DFT results

- K2Li2PtO4 in C2/m, ε_[001] = -0.5%, uniaxial: r2SCAN meta-GGA elastic strain energy 0.094 meV per atom, uniaxial stress (+ tensile, − compressive) -0.500 GPa
- PtAgCu in I4mm: HSE06 hybrid DFT E_form -0.08 eV atom⁻¹
- CsNa2SbO4 in I-42m: DFT (PBEsol) average volume per atom 18.0 A^3/atom
- platinum diphosphide in C2/c: r2SCAN meta-GGA bulk elastic modulus 144 GPa
- YbHgSn in P63mc, -1% (0001) biaxial strain: r2SCAN meta-GGA (remark: doubtful) DOS within ~0.2 eV of E_F 0.424 states/eV per atom
- FeSi-type RuSi in P213, +3% uniaxial strain along [001], other dimensions held: r2SCAN meta-GGA wavenumber of the lowest-lying optical phonon at the Brillouin zone centre (negative if imaginary) 161.6 cm-1
- Hf6Al3C2N in C2/m: r²SCAN+SOC computed energy band gap 0.00 eV
- In2AlP2As in I-4m2: PBEsol+D3(BJ) effective mass of electrons 0.07 m_0
- BePb2Zn2Te5 in R3m: r2SCAN meta-GGA average volume per atom 33.1 A^3/atom
- VMnAl in I4mm: MACE-MPA-0 (machine-learned potential) G_H 95.92 GPa, E_VRH 240.7 GPa, elastic tensor component C11 287.1 GPa, elastic tensor component C12 107.2 GPa, elastic tensor component C13 104.5 GPa, elastic tensor component C33 264.8 GPa
- YRuSi in P4/nmm: DFT (PBEsol) average volume per atom 18.7 A^3/atom
- gamma'-molybdenum monocarbide in P63/mmc, at 12 gigapascals: r2SCAN meta-GGA computed energy band gap 0.00 eV; vs lab value: MoC (NaCl type, Fm-3m) at ambient pressure: band gap = 0 eV (a metal, no gap)